{"formula": "orthorhombic TiV₆Mo₅(010)", "sg": "Cmmm, orthorhombic", "case": "12.9-Å-thick slab", "xc": "hybrid DFT (HSE06)", "work function φ [eV]": 4.80}
{"formula": "K2Ni3Se4", "sg": "Fddd", "case": "(010) surface, 5.2 Å film", "xc": "DFT-PBEsol", "work function φ [eV]": 3.41}
{"formula": "tetragonal FeNi₂(101)", "sg": "I4₁/amd, tetragonal", "case": "10.3-Å-thick slab", "xc": "DFT (r2SCAN)", "work function φ [eV]": 4.37}
{"formula": "monoclinic V₄Mo₅(110)", "sg": "C2/m, monoclinic", "case": "14.9-Å-thick slab", "xc": "vdW-DF2", "work function φ [eV]": 4.34}
{"formula": "HoNiBi", "sg": "F-43m", "case": "(110) surface, 4.5 Å film", "xc": "DFT-PBEsol", "work function φ [eV]": 3.45}
{"formula": "hexagonal Pd₆Sb₂P(101̄0)", "sg": "P6̄2m, hexagonal", "case": "6.0-Å-thick slab", "xc": "hybrid DFT (HSE06)", "remark": "doubtful: the k-mesh, or the interpolation on it, may be too coarse", "work function φ [eV]": 4.56}
{"formula": "tetragonal V₅W₂Cr(100)", "sg": "I4/mmm, tetragonal", "case": "6.3-Å-thick slab", "xc": "DFT-PBEsol", "work function φ [eV]": 4.92}
{"formula": "tetragonal Ti₂Rh(001)", "sg": "I4/mmm, tetragonal", "case": "4.8-Å-thick slab", "xc": "HSEsol", "work function φ [eV]": 3.78}
{"formula": "rhombohedral MgLaPd₂(112̄0)", "sg": "R3̄m, rhombohedral", "case": "9.0-Å-thick slab", "xc": "HISS", "work function φ [eV]": 3.50}
{"formula": "beta-PtO₂(110)", "sg": "Pnnm, orthorhombic", "case": "9.5-Å-thick slab", "xc": "DFT-PBEsol", "work function φ [eV]": 6.78}
{"formula": "tetragonal Y₄Ru₃Ni(100)", "sg": "I4/mmm, tetragonal", "case": "11.9-Å-thick slab", "xc": "hybrid DFT (HSE06)", "work function φ [eV]": 3.48}
{"formula": "hexagonal Mg₃Ga(112̄0)", "sg": "P6̄m2, hexagonal", "case": "4.8-Å-thick slab", "xc": "hybrid DFT (HSE06)", "work function φ [eV]": 3.44}
{"formula": "orthorhombic GdSi(010)", "sg": "Pnma, orthorhombic", "case": "5.8-Å-thick slab", "xc": "PBEsol+SOC", "work function φ [eV]": 3.37}
{"formula": "LaCo2AsN", "sg": "Cmcm", "case": "(100) surface, 5.6 Å film", "xc": "WC", "remark": "doubtful", "work function φ [eV]": 3.65}
{"formula": "tetragonal Pt₂Ni₃(110)", "sg": "I4/mmm, tetragonal", "case": "5.7-Å-thick slab", "xc": "DFT-PBEsol", "work function φ [eV]": 5.40}
{"formula": "orthorhombic Pt₅Al(010)", "sg": "Cmmm, orthorhombic", "case": "17.5-Å-thick slab", "xc": "r²SCAN+SOC", "work function φ [eV]": 5.45}
{"formula": "IrCo2Al", "case": "(110) film, about 7 Å thick", "xc": "DFT (LDA)", "remark": "doubtful", "work function φ [eV]": 4.90}
{"formula": "tetragonal NbW₈(100)", "sg": "I4/mmm, tetragonal", "case": "14.3-Å-thick slab", "xc": "DFT-PBEsol", "work function φ [eV]": 4.43}
{"formula": "hexagonal YPt₂Ge(112̄0)", "sg": "P6₃/mmc, hexagonal", "case": "10.8-Å-thick slab", "xc": "hybrid DFT (HSE06)", "work function φ [eV]": 4.03}
{"formula": "Cr₃N₂", "case": "(0001) slab, ~7 Å thick, outermost N replaced by C", "xc": "DFT-PBEsol", "work function φ [eV]": 6.01}
{"formula": "Pt2Pd5", "sg": "C2/m", "case": "(001) surface, 12.2 Å film", "xc": "WC", "work function φ [eV]": 4.76}
{"formula": "hexagonal Ti₂TaZn₆(101̄0)", "sg": "P6/mmm, hexagonal", "case": "18.9-Å-thick slab", "xc": "HSEsol", "work function φ [eV]": 4.66}
{"formula": "ZrPd2Al5", "sg": "I4/mmm", "case": "(100) surface, 8.2 Å film", "xc": "hybrid DFT (HSE06)", "work function φ [eV]": 4.55}
{"formula": "tetragonal NbPd₇(100)", "sg": "I4/mmm, tetragonal", "case": "9.8-Å-thick slab", "xc": "vdW-DF3-opt1", "work function φ [eV]": 5.08}